{"compound": "Zr-Ir-In compound Zr₂Ir₃In₂", "space_group": "R3̄m", "system": "neutral Zr vacancy (V_Zr), 28-atom supercell", "method": "HSE06", "N(E) within ~0.4 eV of E_F [states/eV per atom]": 0.342}
{"compound": "Ag", "space_group": "Cmcm", "method": "LDA", "N(E) within ~0.4 eV of E_F [states/eV per atom]": 0.275}
{"compound": "ZrPd2Si2", "space_group": "Cmc21", "system": "neutral Zr vacancy, 30-atom cell", "method": "PBEsol", "N(E) within ~0.4 eV of E_F [states/eV per atom]": 0.428}
{"compound": "ordered Mg₃In₀.₅Al₀.₅", "space_group": "P4/mmm", "system": "Ag-for-Mg substitution (Ag_Mg) (next to 2 Al, 2 In and 8 Mg), 8.33% Ag substitution", "method": "WC", "N(E) within ~0.4 eV of E_F [states/eV per atom]": 0.425}
{"compound": "Zr₄TiCrN₆ (zirconium titanium chromium nitride)", "space_group": "P3m1", "method": "PBEsol", "N(E) within ~0.4 eV of E_F [states/eV per atom]": 0.323, "spin polarization ratio near the Fermi energy [%]": -10.14, "largest atomic spin magnetic moment [Bohr magnetons]": 1.883}
{"compound": "Nb-Ni compound Nb₈Ni", "space_group": "I4/mmm", "method": "HSE06", "N(E) within ~0.4 eV of E_F [states/eV per atom]": 0.764}
{"compound": "Y-Ir-Rh compound Y₂IrRh", "space_group": "Fm3̄m", "system": "Ni-for-Ir substitution (Ni_Ir), site fraction 1/8", "method": "LDA", "N(E) within ~0.4 eV of E_F [states/eV per atom]": 0.444}
{"compound": "MgLaSc2Pd4", "space_group": "R-3m", "system": "Hf substituting for Sc, 1 in 8", "method": "HISS", "N(E) within ~0.4 eV of E_F [states/eV per atom]": 0.531}
{"compound": "Ce₃FeAlS₇ (cerium iron aluminum sulfide)", "space_group": "P6₃", "method": "PBEsol+SOC", "N(E) within ~0.4 eV of E_F [states/eV per atom]": 1.933, "largest atomic spin magnetic moment [Bohr magnetons]": 2.159, "largest magnitude of the atomic orbital moment μ_L [Bohr magnetons]": 0.608}
{"compound": "α-MoB₂", "space_group": "P6/mmm", "method": "BEEF-vdW", "N(E) within ~0.4 eV of E_F [states/eV per atom]": 0.515}
{"compound": "W-Ir-Rh compound WIr₂Rh", "space_group": "Amm2", "system": "neutral antisite Rh on the W sublattice (Rh_W) (site 2 of 2), 32-atom supercell", "method": "vdW-DF-C09", "N(E) within ~0.4 eV of E_F [states/eV per atom]": 0.764}
{"compound": "Lu₆RuO₁₂ (lutetium ruthenium oxide)", "space_group": "R3̄", "method": "PBEsol", "N(E) within ~0.4 eV of E_F [states/eV per atom]": 0.321, "spin polarization ratio near the Fermi energy [%]": 57.26, "largest atomic spin magnetic moment [Bohr magnetons]": 1.169}
{"compound": "Zn-Sn compound ZnSn₂", "space_group": "Fm3̄m", "system": "neutral native Sn interstitial (Snᵢ), 24-atom supercell", "method": "vdW-DF-cx", "remark": "doubtful", "N(E) within ~0.4 eV of E_F [states/eV per atom]": 0.456}
{"compound": "CsAgF₃ (cesium silver fluoride)", "space_group": "Cmmm", "system": "neutral Cs vacancy (V_Cs), 30-atom supercell", "method": "HSE06", "N(E) within ~0.4 eV of E_F [states/eV per atom]": 0.192}
{"compound": "Sr7CaSb2As2", "space_group": "Imma", "system": "far pair", "method": "HSE12", "N(E) within ~0.4 eV of E_F [states/eV per atom]": 0.377}
{"compound": "Pd₂Te₂SeS", "system": "Br-for-Se substitution (Br_Se) in a sheet, site fraction 1/4", "method": "rVV10", "N(E) within ~0.4 eV of E_F [states/eV per atom]": 0.529}